Calculated properties

Formula, Symmetry, Method, Volume [Å³ per atom]
rhombohedral ordered Hg0.5Zn0.5Se, #160, PBEsol, 25.5